First-principles data

With r2SCAN, we obtain for AgCLa₃ (space group C2/m, monoclinic) an occupied C 2p band centre relative to EF of -1.84 eV. With r2SCAN, we obtain for MgPd9In2 (space group P4/mmm) a shortest Mg–Pd bond length of 2.78 angstrom, a Pd–Pd nearest-neighbor distance of 2.78 angstrom and a shortest Pd–In bond length of 2.81 angstrom. Calculations on Ca₄H₂O₅ (space group P3̄m1, trigonal) with r2SCAN+rVV10 yield a n(O 2p) per atom summed over filled states of 5.3, an occupied O 2p band centre relative to the VBM of -1.31 eV, a n(H 1s) per atom summed over filled states of 0.3 and an occupied H 1s band centre relative to the VBM of -5.41 eV. Calculations on K₂N₂Si (space group Ibam, orthorhombic) with HSE06 yield a computed Eg (direct) of 3.52 eV and a computed Eg (with SOC) of 3.22 eV. Calculations on Ca₂PaRb₃Se₆ (space group C2/m, monoclinic) with r2SCAN+rVV10 yield a computed Eg (direct) of 2.06 eV and a computed Eg (with SOC) of 1.92 eV. Calculations on Li2UCl5 (space group Pmmn) with r2SCAN+U yield an effective electron mass in the a direction of 1.3 m_e, a me* along b of 17 m_e and an electron m* (∥ c) of 19 m_e. Calculations on LiNa₂O₄V (space group Pmn2₁, orthorhombic) with r2SCAN yield an effective mass of electrons of 20.00 m_e. Calculations on BaF₇P (space group P1̄, triclinic) with r2SCAN + spin-orbit coupling yield a spin splitting of the valence band of 0.00 meV, a k-linear spin-splitting coefficient of the valence band of 0.00 eV Å, a spin-splitting energy ΔE (CB) of 0.00 meV and a CB spin-splitting coefficient α of 0.00 eV Å.